{"compound": "LiRbTeCl₆", "space_group": "No. 149", "method": "r²SCAN", "E_form [eV per atom]": -1.38}
{"compound": "Nb₂GaAlO₈", "space_group": "No. 8", "method": "r²SCAN", "E_form [eV per atom]": -2.88}
{"compound": "OsKOCl₄", "space_group": "No. 12", "system": "isolated sheet, 1 layer thick", "method": "r²SCAN", "remark": "doubtful: it includes the strain energy of another functional's geometry", "E_form [eV per atom]": -1.20}
{"compound": "Na₃BrI₂", "space_group": "No. 139", "method": "GGA-PBEsol", "E_form [eV per atom]": -1.51}
{"compound": "Sn₃CuAu₂", "space_group": "No. 63", "method": "HSE", "E_form [eV per atom]": -0.08}
{"compound": "AgScFr₂Cl₆", "space_group": "No. 225", "method": "TPSS", "E_form [eV per atom]": -1.80}
{"compound": "Ga₃PtSr", "space_group": "No. 63", "method": "r²SCAN", "E_form [eV per atom]": -0.76}
{"compound": "WMoZr₈Ge₆", "space_group": "No. 121", "method": "HSE", "E_form [eV per atom]": -0.77}
{"compound": "Nb₂PbBa₂O₈", "space_group": "No. 166", "method": "HSE", "E_form [eV per atom]": -2.68}
{"compound": "Co₅WTi₃Ta₃", "space_group": "No. 44", "method": "MACE-MPA-0 (machine-learned potential)", "E_form [eV per atom]": -0.21}
{"compound": "Cu₃Ag", "space_group": "No. 123", "method": "GGA-PBEsol", "E_form [eV per atom]": 0.07}
{"compound": "Co3PtAl4", "space_group": "R3", "method": "r²SCAN", "E_form [eV per atom]": -0.55}
{"compound": "Fe₆SiGe₂", "space_group": "No. 189", "method": "SCAN", "E_form [eV per atom]": -0.18}
{"compound": "AlCo₄RuSi₄", "space_group": "No. 38", "method": "PET-OMat-S (machine-learned potential)", "E_form [eV per atom]": -0.49}
{"compound": "InHgPSe", "space_group": "No. 160", "method": "HSE", "E_form [eV per atom]": -0.34}
{"compound": "Ga₂Y₂Se", "space_group": "No. 166", "method": "r²SCAN-L", "remark": "doubtful: it includes the strain energy of another functional's geometry", "E_form [eV per atom]": -1.26}